- Ru(CH2CHCH2)2(cod) adsorbed on Ru(0001) precovered with 7.5 O per nm², 1.59 nm² cell, cod: 1,5-cyclooctadiene: optB88-vdW//rev-vdW-DF2 (remark: the same calculation in rev-vdW-DF2 missed its lab check on clean surfaces) adsorption energy (negative if bound) -1.66 eV
- N(CH3)2-precovered Mo(110) (4.5 N(CH3)2 per nm²) with adsorbed CH3OH, cell cross-section 1.12 nm^2: r2SCAN+rVV10//rev-vdW-DF2 (remark: the same calculation in rev-vdW-DF2 missed its lab check on clean surfaces) adsorption energy (negative if bound) -0.37 eV